Within PBE, Ge_W⁰ in tungsten germanide W2Ge3 in I4/mmm, no. 139 (25-atom supercell, Ge-rich conditions) (remark: doubtful: it includes the strain energy of another functional's geometry) is found to have a defect formation enthalpy ΔHf of 2.7 eV. Cd_i⁰ in zincblende cadmium(II) sulfide in F-43m, no. 216 (32-atom supercell, Cd-rich conditions) was studied in MACE-MPA-0+D3(BJ) (machine-learned potential), where its defect formation enthalpy ΔHf equals 2.0 eV. Within MACE-MPA-0 (machine-learned potential), V_Na⁰ (site 2 of 2) in sodium lithium aluminum oxide Na3LiAl4O8 in C2, no. 5 (32-site supercell, all Δμ = 0 relative to the elemental phases) is found to have a defect formation enthalpy ΔHf of 2.9 eV. A neutral O vacancy (site 2 of 4) in K3Ta2NbO9 in P4/mmm (30-atom cell, from the pure elements) was studied in PBE (remark: doubtful: it includes the strain energy of another functional's geometry), where its defect formation enthalpy ΔHf equals 5.5 eV.